Computed values

compound	system	theory	calculated widest gap in the density of states around E$_{F}$ [eV]	calculated energy gap between occupied and unoccupied states [eV]	cell spin magnetic moment [μB]	largest single-site spin moment (m$_{max}$) [μB]	experiment
MgSiO$_{3}$ post-perovskite	Cr$_\text{Si}$ center, 8.33% Cr	DD-PBE0	4.063	4.063	2	1.807	undoped MgSiO3 (enstatite, Pbca): band gap 8.8 eV (300 K, normal-incidence specular reflectance)